Simulation summary

monoclinic O2Zr, beryllium substitutional on zirconium, charge 0, atom: Be with 3 O at 1.54 to 1.61 Å and 1 Zr at 2.79 Å, part of the defect by r2SCAN ΔSCF (remark: such values missed their lab check, which had only other elements; metastable, as the same atoms form a lower defect; functionals differ on Be's initial-state shifts) → initial-state contribution to the Be 1s core-level shift relative to substitutional Be on the Zr site in charge state -2 0.75 eV, final-state contribution to the Be 1s core-level shift relative to Be on the Zr site in charge state -2 0.02 eV